## rhombohedral GaGePN4 (R3)
r2SCAN results
E_form: -0.48 eV atom⁻¹